Calculated properties

When Ni8Sc3Ca (space group R3m) is calculated with r²SCAN, the small-sphere absorption in water over the 400–700 nm range is 17 μm²/μm³ and the small-sphere absorption in water over the 700–1350 nm range is 3.9 μm²/μm³.
We ran r²SCAN on WPtRbO6 (space group Imma) and found that its average QTAIM charge of Rb is 0.92 e, its average QTAIM charge of Pt is 1.94 e, its average QTAIM charge of W is 3.17 e and its average QTAIM charge of O is -1.00 e.
When UAgBa2O6 (space group C2/m) is calculated with HSE06, the computed minimum direct energy gap is 1.89 eV and the computed Eg (with SOC) is 1.71 eV.
We ran r²SCAN+rVV10 on Tl3Tm2YS6 (space group C2/m) and found that its ΔEf is -1.74 eV atom⁻¹.
We ran r²SCAN on Al2IrRhCa (space group P4/nmm) and found that its imaginary part of the dielectric constant due to interband transitions at 3 eV is 12 and its imaginary part of the dielectric constant due to interband transitions at 5 eV is 4.6.
We ran r²SCAN on Rh4LaSr2Sb3 (space group P-4m2) and found that its product of resistivity and electron mean free path along the least favourable axis is 56.3 ×10⁻¹⁶ Ω m² and its transport spin polarization is 31 %.
When Mn2BiSrO6 (space group Cm) is calculated with r²SCAN+U, the per-atom electron population of the occupied O(2p) states is 5.1 and the band center ε_2p − EF of occupied O states is -3.47 eV.
When Cu3Pt12W (space group P4/mmm) is calculated with r²SCAN, the plasma frequency is 3.54 eV, the rms Fermi velocity ⟨v_F²⟩^(1/2) is 3.01 ×10⁵ m/s, the ρλ is 13.0 ×10⁻¹⁶ Ω m², the smallest principal plasma frequency is 3.00 eV, the ħω_p (max) is 3.78 eV and the ρλ product along the best axis is 11.1 ×10⁻¹⁶ Ω m².
We ran r²SCAN+rVV10 on AgRb2I3 (space group Pnma) and found that its per-atom electron population of the occupied Rb(4p) states is 6.0, its centroid of the occupied Rb 4p PDOS (E_VBM = 0) is -10.03 eV, its per-atom electron population of the occupied Ag(4d) states is 10, its centroid of the occupied Ag 4d PDOS (E_VBM = 0) is -2.54 eV, its per-atom electron population of the occupied I(5p) states is 5.6 and its centroid of the occupied I 5p PDOS (E_VBM = 0) is -1.33 eV.
When C12H16N2O5 (space group P-1) is calculated with HSE06, the computed E_gap is 4.44 eV.
We ran r²SCAN on AuPd4Ca2Sb3 (space group P-4m2) and found that its plasma frequency is 4.38 eV, its rms Fermi velocity ⟨v_F²⟩^(1/2) is 5.69 ×10⁵ m/s, its ρλ is 15.3 ×10⁻¹⁶ Ω m², its smallest principal plasma frequency is 3.33 eV, its ħω_p (max) is 4.82 eV and its ρλ product along the best axis is 13.0 ×10⁻¹⁶ Ω m².
When MnRuRh6 (space group P4/mmm) is calculated with r²SCAN with spin–orbit coupling, the magnetic anisotropy energy density is 0.61 MJ/m³ and the magnetocrystalline anisotropy energy is 0.42 meV per magnetic atom.
We ran HSE06 on RuCa4N4 (space group P-1) and found that its computed E_gap is 0.87 eV.
We ran r²SCAN on CuTa3 (space group Cmmm) and found that its shortest Ta–Cu distance is 2.68 Å and its distance between nearest tantalum atoms is 2.77 Å.
When AuYGe (space group P-62m) is calculated with r²SCAN, the product of resistivity and electron mean free path along the least favourable axis is 209 ×10⁻¹⁶ Ω m².
We ran r²SCAN on Cr4CoTe8 (space group P-3m1) and found that its orbital-resolved DOS at EF for Co 3d (eV⁻¹ per Co atom) is 0.18, its orbital-resolved DOS at EF for Cr 3d (eV⁻¹ per Cr atom) is 0.27, its orbital-resolved DOS at EF for Te 5s (eV⁻¹ per Te atom) is 0.015 and its orbital-resolved DOS at EF for Te 5p (eV⁻¹ per Te atom) is 0.34.